crystal, symmetry, measured, theory, E_form [eV per atom]
RaBaCo₂O₆, Pmc2₁, -, r²SCAN, -1.89
Co₄O(PO₄)₂Cl, Pmn2₁, -, r2SCAN+U, -1.76
NiNbO₃F, Cc, -, r2SCAN+U, -2.54
W₂Co₃Si, Cmcm, -, r²SCAN, -0.18
(NH₄)₂S₄, P2₁2₁2, NH4S2 (phase not stated): formation enthalpy = -34.5 kcal/mol, r2SCAN+rVV10, -0.28
Ag₂Mn₃O₈, C2, -, r2SCAN+U, -1.31
RuSiI, P4/nmm, -, optB86b-vdW, -0.01
Si₂H₆Cl, P1, -, r2SCAN+D4, -0.11